DFT results

[GGA-PBE] In₂Ga₃AlN₆ (P3m1, #156), neutral vacant nitrogen site (VN) (site 2 of 6), 36 atoms per supercell (remark: doubtful): net spin moment of the cell = 0.124 μB, largest spin moment on one atom = 0.013 μB
[r²SCAN] fcc Pd, platinum substitutional (PtPd), sublattice concentration 1/27 (remark: doubtful): density of states within about 0.4 eV of the Fermi level = 1.530 states/eV per atom
[GGA-PBEsol] GeTe (Cm, #8), carbon at the germanium position (CGe), doped at 1 in 16, biaxially strained by -1.5% in the (112̄0) plane: lattice constant a = 7.102 Å, lattice constant b = 4.137 Å, lattice constant c = 4.178 Å, mean distance from the doped site to its 6 nearest neighbours = 2.861 Å, change in volume per atom = -1.001 %
[WC] ordered W₀.₅Mo₀.₅Si₂ (110) surface (Cmme, #67), thickness t = 3.9 Å (remark: doubtful: it includes the strain energy of another functional's geometry): surface energy = 2.9 J/m2